Computed values

NaAgZrS3 [P21/m] / HSE / calculated band-gap energy 2.15 eV
BaCaPd2In2 [P-3m1] / r²SCAN / calculated band-gap energy 0.00 eV